Q: What does r²SCAN give for Ca2Bi2O7 in Imma (remark: has imaginary modes)?
A: The phonon ω_min (imaginary modes negative) is -102 cm-1 and the highest phonon frequency ω_max is 748 cm-1.

Task: estimate the r²SCAN result for AgZnF₃ in #167 (remark: has imaginary modes).
Answer: phonon ω_min (imaginary modes negative) -35 cm-1 and highest phonon frequency ω_max 514 cm-1

Task: estimate the r²SCAN result for Ba₂PrSbO₆ in #225 (remark: has imaginary modes).
Answer: phonon ω_min (imaginary modes negative) -106 cm-1 and highest phonon frequency ω_max 763 cm-1

Q: What does r²SCAN give for Ba₂La₂MgTi₃O₁₂ in #166 (remark: has imaginary modes)?
A: The phonon ω_min (imaginary modes negative) is -171 cm-1 and the highest phonon frequency ω_max is 796 cm-1.

Task: estimate the r²SCAN result for Bi₂Ti₄O₁₁ in #12 (remark: has imaginary modes).
Answer: phonon ω_min (imaginary modes negative) -51 cm-1, highest phonon frequency ω_max 966 cm-1 and highest zone-centre LO frequency 966 cm-1

Q: What does r²SCAN+U give for Co2Nb2O7 in C2/m (remark: has imaginary modes)?
A: The phonon ω_min (imaginary modes negative) is -110 cm-1, the highest phonon frequency ω_max is 982 cm-1 and the highest zone-centre LO frequency is 981 cm-1.

Task: estimate the r²SCAN result for Ba₂PtO₃ in #71 (remark: has imaginary modes).
Answer: phonon ω_min (imaginary modes negative) -172 cm-1, highest phonon frequency ω_max 747 cm-1 and highest zone-centre LO frequency 663 cm-1

Q: What does r²SCAN+rVV10 give for Ba3InSe4Cl in I4/mcm (remark: has imaginary modes)?
A: The phonon ω_min (imaginary modes negative) is -30 cm-1, the highest phonon frequency ω_max is 263 cm-1 and the highest zone-centre LO frequency is 263 cm-1.